First-principles data

Task: estimate the ωB97M-V/SMD//B3LYP-D4 result for the second intermediate species formed as HF splits the silicon–oxygen bond of Si(OH)$_{2}$F-OSiH$_{3}$ (a cluster mimicking SiO$_{2}$) in aqueous solution (1 further explicit water, etchant at 1 mol/L, associative path; at this point: adduct).
Answer: Wiberg bond order between the central Si and the leaving O 0.38, partial charge on the central Si from IAO population analysis 1.98 e and q$_{IAO}$(leaving O) -0.84 e

Task: estimate the ωB97M-V/SMD//B3LYP-D4 result for the fifth transition state in the aqueous cleavage of the Si-O bond of Si(OSiH3)F2-OSiH3 (a cluster model of SiO2) by OH⁻ (6 further explicit waters, etchant at 1 mol/L, associative path; at this point: Si-O breaks).
Answer: Wiberg bond order between the central Si and the leaving O 0.18, partial charge on the central Si from IAO population analysis 1.91 e and q$_{IAO}$(leaving O) -0.87 e

Q: What does ωB97M-V/SMD//B3LYP-D4 give for the third transition state in the aqueous cleavage of the Si-O bond of SiF3-OHf(OH)3 (a cluster model of a silicate of Hf) by F⁻ (3 further explicit waters, etchant at 1 mol/L, associative path; at this point: Si-O forms and H transfer)?
A: The Wiberg bond order between the central Si and the leaving O is 0.62, the partial charge on the central Si from IAO population analysis is 2.04 e, the q$_{IAO}$(leaving O) is -0.84 e and the WBI(Si–O, forming) is 0.06.

Task: estimate the ωB97M-V/SMD//B3LYP-D4 result for the second transition-state structure for breaking the Si-O bond between Si(OSiH$_{3}$)(OH)$_{2}$ and OSiH$_{3}$ in a SiO$_{2}$ cluster model through acid hydrolysis by H$_{3}$O⁺ in aqueous solution (4 further explicit waters, etchant at 1 mol/L, associative path; at this point: H transfer).
Answer: Wiberg bond order between the central Si and the leaving O 0.68, partial charge on the central Si from IAO population analysis 1.88 e and q$_{IAO}$(leaving O) -1.01 e

Task: estimate the ωB97M-V/SMD//B3LYP-D4 result for the second transition state in the aqueous cleavage of the Si-O bond of SiF-O at a corner of the prism Si6O9, on the edge between its two triangles, whose other corners bear H (a cluster model of SiO2) by H3PO4 (3 further explicit waters, etchant at 1 mol/L, associative path; at this point: Si-O forms and H transfer).
Answer: Wiberg bond order between the central Si and the leaving O 0.64, partial charge on the central Si from IAO population analysis 1.91 e and q$_{IAO}$(leaving O) -1.00 e

Task: estimate the ωB97M-V/SMD//B3LYP-D4 result for the second activated complex formed as H$_{3}$PO$_{4}$ splits the silicon–oxygen bond of Si(OSiH$_{3}$)$_{2}$(OCH$_{3}$)-OSiH$_{3}$ (a cluster mimicking SiO$_{2}$) in aqueous solution (3 further explicit waters, etchant at 1 mol/L, associative path; at this point: H transfer).
Answer: Wiberg bond order between the central Si and the leaving O 0.67, partial charge on the central Si from IAO population analysis 1.84 e and q$_{IAO}$(leaving O) -1.01 e

Q: What does ωB97M-V/SMD//B3LYP-D4 give for the first intermediate in the aqueous cleavage of the Si-O bond of SiF3-OAl(OH)2(H2O) (a cluster model of a silicate of Al) by HF2⁻ (3 further explicit waters, etchant at 1 mol/L, associative path; at this point: adduct)?
A: The Wiberg bond order between the central Si and the leaving O is 0.77, the partial charge on the central Si from IAO population analysis is 2.04 e and the q$_{IAO}$(leaving O) is -1.08 e.

Q: What does ωB97M-V/SMD//B3LYP-D4 give for the fourth transition state in the aqueous cleavage of the Si-O bond of Si(OH)F2-OSiH3 (a cluster model of SiO2) by acid hydrolysis with H3O⁺ (6 further explicit waters, etchant at 1 mol/L, associative path; at this point: Si-O breaks)?
A: The Wiberg bond order between the central Si and the leaving O is 0.24, the partial charge on the central Si from IAO population analysis is 2.00 e and the q$_{IAO}$(leaving O) is -0.87 e.

Task: estimate the ωB97M-V/SMD//B3LYP-D4 result for the fifth transition state in the aqueous cleavage of the Si-O bond of SiF3-OGa(OH)2(H2O) (a cluster model of a silicate of Ga) by H3PO4 (3 further explicit waters, etchant at 1 mol/L, associative path; at this point: Si-O breaks).
Answer: Wiberg bond order between the central Si and the leaving O 0.06, partial charge on the central Si from IAO population analysis 2.00 e and q$_{IAO}$(leaving O) -0.89 e

Task: estimate the ωB97M-V/SMD//B3LYP-D4 result for the second transition state in the aqueous cleavage of the Si-O bond of Si(OSiH3)3-OSiH3 (a cluster model of SiO2) by F⁻ with NH4⁺ (3 further explicit waters, etchant at 1 mol/L, its parts already together, associative path; at this point: Si-O breaks).
Answer: Wiberg bond order between the central Si and the leaving O 0.16, partial charge on the central Si from IAO population analysis 1.95 e and q$_{IAO}$(leaving O) -1.02 e

Q: What does ωB97M-V/SMD//B3LYP-D4 give for the third transition structure of acid hydrolysis by H$_{3}$O⁺ of the Si-O bond of SiF$_{3}$-OSiH$_{3}$ (SiO$_{2}$ cluster model) in water (6 further explicit waters, etchant at 1 mol/L, associative path; at this point: H transfer)?
A: The Wiberg bond order between the central Si and the leaving O is 0.44, the partial charge on the central Si from IAO population analysis is 2.03 e and the q$_{IAO}$(leaving O) is -0.89 e.

Q: What does ωB97M-V/SMD//B3LYP-D4 give for the third saddle point along the reaction path for Si–O bond rupture by H$_{3}$PO$_{4}$ in water-solvated Si(OSiH$_{3}$)F$_{2}$-OSiH$_{3}$ (cluster model for SiO$_{2}$) (2 further explicit waters, etchant at 1 mol/L, associative path; at this point: Si-O breaks)?
A: The Wiberg bond order between the central Si and the leaving O is 0.18, the partial charge on the central Si from IAO population analysis is 2.04 e and the q$_{IAO}$(leaving O) is -0.87 e.